Simulation summary

DFT (r2SCAN) gives RbAuH₂ (No. 194) a theoretical least direct gap of 3.55 eV.
hybrid DFT (HSE06) predicts that TiSi3S8 (P-4) has a theoretical least direct gap of 2.84 eV.
DFT (r2SCAN) gives Rb3MoN3 (Cmcm) a theoretical least direct gap of 0.32 eV.
r²SCAN+rVV10 gives BaB₂S₄ (No. 97) a theoretical least direct gap of 2.82 eV.
hybrid DFT (HSE06) predicts that Ba2Ge (Pnma) has a theoretical least direct gap of 0.32 eV.
hybrid DFT (HSE06) gives AcBr₂F (No. 194) a theoretical least direct gap of 5.27 eV.
r²SCAN+rVV10 predicts that BeCdSi₂As₄ (No. 7) has a theoretical least direct gap of 1.52 eV.
r²SCANh gives CsCuS2 (Cmcm) a theoretical least direct gap of 1.70 eV and a density of 3.28 g/cm³.
hybrid DFT (HSE06) gives calcite CaCO₃ (No. 167) a theoretical least direct gap of 7.36 eV and a density of 2.68 g/cm³. Experiment gives it a density of 2.71 g/cm³ (calcite, 298 K).
r²SCAN+rVV10 gives CsTlTe₃ (No. 59) a theoretical least direct gap of 0.78 eV.
hybrid DFT (HSE06) gives TiSnO3 (P-31m) a theoretical least direct gap of 3.56 eV.
hybrid DFT (HSE06) gives anticotunnite Li₂S a theoretical least direct gap of 5.16 eV.
hybrid DFT (HSE06) gives CuCdGeSi₂As₅ (No. 1) a theoretical least direct gap of 0.89 eV and a density of 5.04 g/cm³.
r²SCANh predicts that KNa₂BP₂ (No. 12) has a theoretical least direct gap of 2.94 eV and a density of 1.72 g/cm³.
hybrid DFT (HSE06) gives Li₂SiN₂ (No. 164) a theoretical least direct gap of 4.31 eV and a density of 3.00 g/cm³.
hybrid DFT (HSE06) gives KAsS₂ (No. 15) a theoretical least direct gap of 2.63 eV.
hybrid DFT (HSE06) gives SrLaCrS4 (I4mm) a theoretical least direct gap of 2.10 eV.
hybrid DFT (HSE06) gives Ba2CaMoO6 (Fm-3m) a theoretical least direct gap of 3.59 eV, a density of 5.73 g/cm³ and an energy above competing phases of -37 meV/atom.
hybrid DFT (HSE06) predicts that Na₂CuAuH₆ (No. 139) has a theoretical least direct gap of 0.40 eV.
hybrid DFT (HSE06) gives Rb₂SrSb₂O₇ (No. 139) a theoretical least direct gap of 2.57 eV.
hybrid DFT (HSE06) predicts that CaMgZr₂N₄ (No. 166) has a theoretical least direct gap of 2.58 eV.
DFT (r2SCAN) predicts that AlPBr₄Cl₄ (No. 115) has a theoretical least direct gap of 2.26 eV.
hybrid DFT (HSE06) gives PtGeS (No. 31) a theoretical least direct gap of 1.72 eV.
hybrid DFT (HSE06) predicts that SrThN₂ (No. 194) has a theoretical least direct gap of 1.97 eV.